DFT results

ZnCuHf4 [P4/mcc], neutral Cu vacancy, 24-atom cell / BEEF-vdW / density of states within about 0.4 eV of the Fermi level: 1.063 states/eV per atom
Hf3Si [I4/mmm], neutral Hf vacancy (site 1 of 2), 36-atom cell / vdW-DF-C09 / density of states within about 0.4 eV of the Fermi level: 0.840 states/eV per atom
NiPt5Ge3 [Cm], neutral Ge vacancy (next to 2 Ni and 7 Pt), 27-atom cell, from the pure elements / r²SCAN / formation energy: 2.26 eV
BaCaCdSb2 [Cmc21], (100) surface, 7.1 Å film / HSE06 / electron affinity: 3.13 eV
PbCd2SeTe2 [Cm] / PBEsol / lowest optical phonon at the zone centre (negative if imaginary): 20.72 cm⁻¹
ordered SrMg0.5Zn0.5 [P4/mmm] / HISS / density of states within about 0.4 eV of the Fermi level: 0.696 states/eV per atom / shear modulus (Hill average): 13.82 GPa / Young's modulus (Hill average): 34.10 GPa / elastic constant C11: 36.32 GPa / elastic constant C12: 12.26 GPa / elastic constant C13: 17.10 GPa
Al6Ni3Co2Ru [I4mm], neutral Co antisite on the Ni site (site 3 of 3), 24-atom cell, from the pure elements / HSE06 (remark: doubtful: it includes the strain energy of another functional's geometry) / formation energy: 0.63 eV
Zn4MnZr [F-43m], neutral O interstitial, 24-atom cell / vdW-DF-cx / density of states within about 0.4 eV of the Fermi level: 0.523 states/eV per atom / spin polarisation near the Fermi level: -29.70 % / net spin moment of the cell: 5.968 μB / largest spin moment on one atom: 2.645 μB
Li2O [Fm-3m], Zr atom occupying a Li lattice site, 1 in 32 / PBEsol / lattice constant a: 4.710 Å / mean distance from the doped site to its 4 nearest neighbours: 2.087 Å / change in volume per atom: 8.661 %
Bi2AuSb (10-10) surface [R-3m], 3.7 Å film / r²SCAN / work function: 4.39 eV
AlPd7Ge2 [I4/mmm], Ga atom occupying a Ge lattice site, 1 in 6 / r²SCAN / density of states within about 0.4 eV of the Fermi level: 0.273 states/eV per atom
Zr6MnBi2 [P-62m] / PBEsol+DMFT / largest lasting moment of a d shell in the paramagnet: 0.703 μB / largest instantaneous moment of a d shell: 2.111 μB / mass enhancement of the quasiparticles: 1.202
GaAl5Si6P6 [Cm] / r2SCAN+D4 (remark: doubtful) / electron effective mass: 0.32 electron masses
ordered Sc2Ni3Si0.5Ge0.5 [P-3m1] / TM (remark: doubtful: it includes the strain energy of another functional's geometry) / energy of mixing from Sc2Ni3Si and Sc2Ni3Ge in the P63/mmc structure: -1.068 meV/atom
TiGe3O8 [P2/m], neutral O vacancy (site 1 of 4), 48-atom cell / r2SCAN+rVV10 / calculated widest gap near the Fermi level: 1.120 eV / calculated gap between filled and empty levels: 1.120 eV
MgCa2S3 (010) surface [Immm], 13.8 Å film / PET-OMat-S+D3(BJ) (machine-learned potential) / surface energy: 0.64 J/m²
Au2NiLa (001) surface [Cmcm], 7.5 Å film / PBEsol / density of states within about 0.2 eV of the Fermi level: 0.642 states/eV per atom
Ga2BP3 [P3m1] / HSE06 / calculated smallest direct gap: 1.645 eV / hole mass (harmonic mean over directions): 0.252 m_e
PdZrMg [P31m], neutral Mg antisite on the Pd site (6-fold site), 27-atom cell, from the pure elements / HSE06 (remark: doubtful: it includes the strain energy of another functional's geometry) / formation energy: 2.68 eV
AlGa5N3Sb3 [Cm] / AM05 / calculated gap between filled and empty levels: 0.000 eV
Au2Sr2Ge3 [P21/m] / r2SCAN+SOC / density of states within about 0.4 eV of the Fermi level: 0.311 states/eV per atom
Ni4Pt5Co (110) surface [P4/mmm], 3.8 Å film / PBEsol / magnetic moment: 0.71 μB per atom
InGa3AsSb3 [Pmm2] / r²SCAN / volume: 28.8 Å³ per atom
SnHgCu2S2Te2 [Fmm2], Ag atom occupying a Hg lattice site, 1 in 4 / r2SCAN+SOC (remark: doubtful: it includes the strain energy of another functional's geometry) / substitution energy: 0.05 eV